| formula | symmetry | functional | calculated VBM–CBM gap [eV] |
|---|---|---|---|
| Cd4Hg4TeS3Se4 | R3m | DFT-PBEsol | 0.00 |